DFT results

Ru_Si at the coincidence-site interface between C54 TiSi₂(001) and TiN(111) terminated by Ti, 1 solute per 1.38 nm², 7:19 surface-cell coincidence, twist 4.2°, TiN strain -3.1% and -3.6%, axes set so that a < b < c; r²SCAN (remark: not checked against measurements; an idealized interface, with no sites tried inside the TiN; may depend strongly on the coverage; the host has moments that may be an artifact; the interface was relaxed in a higher electronic state; the conductor would break within itself first); free-surface segregation energy from a substitutional site in bulk TiSi2 (negative if bound) (solute on the TiSi2 fracture surface) -2.06 eV
Si→Cl substitution at the coincident-site-lattice interface of C54 TiSi₂(001) and body-centered cubic Ta(110), 1 solute atom per 1.18 nm², 6:15 surface cell match, 10.7° rotation, Ta strained by 1.6% and 0.2%, a < b < c setting; r²SCAN (remark: not checked against measurements; an idealized interface, with no sites tried inside the Ta; the conductor would break within itself first); free-surface segregation energy from a substitutional site in bulk TiSi2 (negative if bound) (solute on the TiSi2 fracture surface) -3.50 eV